Computed values

two-atom system of uncharged Cd and Tl in free space, lowest electronic state found, positive when Tl carries the partial positive charge by scalar-relativistic r2SCAN -> electric dipole moment at an internuclear distance of 1.5 Å -0.08 D, electric dipole moment at an internuclear distance of 1.6 Å 0.44 D, electric dipole moment at an internuclear distance of 1.8 Å 0.28 D, electric dipole moment at an internuclear distance of 2 Å 0.13 D, electric dipole moment at an internuclear distance of 2.2 Å 0.03 D, electric dipole moment at an internuclear distance of 2.4 Å -0.03 D
bare CoSi2(111), ending in a Si-Co-Si trilayer, C atom (in C8H24N4Ta; bonded to 3 H and N; one of 8 alike) of reacted Ta(NMe2)5 (split into C8H24N4Ta (on Co and Si) and C2H6N (on Si)), coverage 0.91 per nm² by PBEsol ΔSCF on r2SCAN+rVV10 geometries (remark: not checked against measurements; other products may be lower) -> C 1s binding energy plus the adsorbate-free surface's work function, minus the 1s binding energy of C bonded to 3 H and N in gas-phase Ta(NMe2)5 -0.35 eV
Cu at the (21-31) twin boundary in hcp Ru, one solute atom per 0.93 nm² by RPBE (remark: only its sign in r2SCAN was checked against measurements) -> Rice-Wang change in work of separation per solute atom, solute at its most stable site on either fracture surface (negative if embrittling) -0.84 eV
RuSi [Pm-3m], Pt on Si's site by LAK + defect scattering theory (remark: not checked against measurements; spin-orbit coupling would change it) -> specific residual resistivity (dilute limit) 30.2 μΩ cm per at.%
cubic yttrium oxide, Cl dopant on an O site, energetically preferred configuration in each charge state by DD-r2SCAN (remark: not checked against measurements) -> trace of the relaxation volume tensor for q = +1, E<sub>F</sub> at the VBM 11.6 Å³, relaxation volume for q = +1, E<sub>F</sub> at the CBM 16.3 Å³, min. slope of formation energy vs. (001) biaxial tensile strain across orientational variants of the defect, q = +1, E<sub>F</sub> = VBM -139 meV/%, biaxial strain coefficient of the defect formation energy ((001) plane, tensile positive), highest value over all orientations, charge state +1, Fermi energy at the valence-band edge -76 meV/%, dE_f/dε for uniaxial stress ∥ [110] (ε > 0 in tension, q = +1, E<sub>F</sub> = E<sub>VBM</sub>, min. over orientations) -113 meV/%, maximum strain derivative of the defect formation energy over orientations, uniaxial tension along [110], charge state +1, Fermi level at the VBM 11 meV/%
Br-adsorbed Ir(111) (θ = 7.9 Br/nm², initially adsorbate-free surface), reaction Br(g) → Br(surface), 0.76 nm² surface cell by rev-vdW-DF2//r2SCAN+rVV10 (remark: r2SCAN+rVV10 missed its lab check) -> mean ΔE<sub>rxn</sub> from zero up to this coverage -2.73 eV
La<sub>2</sub>O<sub>3</sub>(0001) (hexagonal, hydroxylated, 10.0 OH/nm²), O atom (in CH3O3S; bonded to S; accepting an H bond from O) of the adsorbed product of the step OH* + MeSO3H → O3SMe* + H2O, surface concentration Γ = 0.83 nm⁻² by r2SCAN ΔSCF on r2SCAN+rVV10 geometries (remark: its lab check passed, but had no case like this; one of several forms of this termination; the surface is metastable, as it has a lower form; the substrate's O line converged slowly; the product may have lower forms; a little less sure, as it converged slowly) -> O 1s binding energy shift relative to the substrate peak 4.02 eV, core-hole screening contribution to the O 1s BE shift relative to the substrate signal 1.73 eV
an adatom of W on free-standing monolayer 2H-WS2 by HSE06 (remark: the same atoms are lower as another defect; not checked against measurements) -> binding energy of the free neutral atom to the sheet (positive if bound) 0.95 eV